Calculations on Zr₂TiO₆ (P4₂/mnm) with DFT-HSE06 yield a formation energy of -3.4 eV/atom.
Calculations on Li₃Ga₆N₇(0001) surface (R-3m) with DFT-r2SCAN yield a VBM depth below vacuum of 3.9 eV.
With DFT-r2SCAN, we obtain for LiSrCu₇Mn₃Ge₄Se₁₆ (P1) a formation energy of -0.6 eV/atom.
With DFT-r2SCAN, we obtain for NaCu₂Si₂ (I4/mmm) a mass per unit volume of 4.36 g cm⁻³, a decomposition energy (negative if stable) of 48 meV/atom, an atomization energy per atom of 3.68 eV/atom and an electronic density of states at the Fermi level N(E_F) of 0.38 per eV per atom.
Calculations on La₂Ir₂In (P4/mbm) with DFT-r2SCAN yield a mass per unit volume of 10.83 g cm⁻³, a decomposition energy (negative if stable) of 77 meV/atom, an atomization energy per atom of 5.61 eV/atom and an electronic density of states at the Fermi level N(E_F) of 0.45 per eV per atom.
With DFT-r2SCAN, we obtain for Ac₂TiO₅ (Pna2₁) a mass per unit volume of 7.18 g cm⁻³, a decomposition energy (negative if stable) of -6 meV/atom and an atomization energy per atom of 6.89 eV/atom.
Calculations on Ag₂TiS₃ (Cmce) with r²SCAN+rVV10 yield a mass per unit volume of 5.34 g cm⁻³, a decomposition energy (negative if stable) of 14 meV/atom and an atomization energy per atom of 4.21 eV/atom.
With DFT-r2SCAN, we obtain for Sr₂LaSc₄Sb₄S₃ (I4/mmm) a rigidity modulus of 39 GPa and a Young modulus of 98 GPa.